DFT results

hexagonal InN (indium nitride) (No. 194)
functional: PET-OMAD-S (machine-learned potential)
energy relative to the wurtzite structure: 333.0 meV/atom